DFT results

| Formula | Space group | Theory | Remark | Result |
|---|---|---|---|---|
| Lu4Sc2IrO12 | P1, #1 | HSE | doubtful: it includes the strain energy of another functional's geometry | formation energy -3.04 eV/atom |
| TlRuCrO6 | P312 | SevenNet-0 (machine-learned potential) | - | elastic constant C44 8.96 GPa; Poisson's ratio (Hill average) 0.418; longitudinal speed of sound in a polycrystal 3.797 km/s; transverse speed of sound in a polycrystal 1.425 km/s; elastic Debye temperature 208.4 K |